DFT results

At the r2SCAN+U level, Fe3O2F5 in Cc shows an average volume per atom of 11.2 Å³ per atom. At the r2SCAN level, Mn$_{2}$GaSi in Cmcm (remark: the magnetic order is undecided) shows a largest local moment of 3.22 μB, a μ$_{0M}$ of 1.20 T, a modulus of the electron spin polarization P(E$_{F}$) of 44 % and an energy of the lowest non-ferromagnetic order relative to the ferromagnetic state of 3 meV per magnetic atom. At the r2SCAN level, ScZn$_{11}$ in Pm$\bar{3}$m shows an average volume per atom of 15.1 Å³ per atom. At the r2SCAN+rVV10 level, MgMo$_{3}$Co$_{4}$Ge$_{4}$(100) in P$\bar{4}$3m (NM calculation) shows a surface energy per unit area of 2.74 J/m². At the r2SCAN+rVV10 level, La3MoAs5 in P4/nmm shows a formation enthalpy of -1.16 eV/atom. At the r2SCAN+D4 level, ZnGaBiSe in P3m1 shows a density of 6.48 g cm⁻³, a decomposition energy (negative if stable) of 106 meV per atom and a DOS at E$_{F}$ of 0.02 per eV per atom. At the r2SCAN level, MnCo$_{2}$Ir in Pmmm shows an average volume per atom of 12.4 Å³ per atom. At the r2SCAN level, YScO$_{2}$(O$_{2}$) in P$\bar{1}$ (NM calculation) shows a formation enthalpy of -3.17 eV/atom. According to r2SCAN, Zr$_{2}$TaTc$_{4}$C$_{3}$ in I4/mmm has a theoretical E$_{gap}$ of 0.00 eV. At the r2SCAN level, ordered IrSn$_{0.5}$Ge$_{0.5}$ in Pmmn shows a net spin moment of 0.00 Bohr magnetons per atom. At the r2SCAN+U level, RhMo3O12 in P1 shows a bulk modulus K of 36 GPa. According to r2SCAN+rVV10, SbTeI in P3m1 (orbitals: I Sb Te) has a Te p-projected share of the lowest unoccupied states of the isolated monolayer of 6 %. At the HSE06 level, Cu2SnO4 in I41/amd shows a formation enthalpy of -1.01 eV/atom. According to r2SCAN, Ba$_{3}$Ni$_{3}$As$_{4}$ in P$\bar{6}$2m has a density of 5.66 g cm⁻³, a decomposition energy (negative if stable) of 228 meV per atom, a cohesive energy of 3.84 eV/atom and a DOS at E$_{F}$ of 0.28 per eV per atom. In the lab, SiC (hexagonal, P63mc) shows a mean surface energy of 3 J/m². At the r2SCAN level, 6H-SiC(10$\bar{1}$0) shows a surface energy per unit area of 3.59 J/m². According to r2SCAN+rVV10, In$_{2}$TeS$_{2}$ in I4$_{1}$md has a net spin moment of 0.00 Bohr magnetons per atom.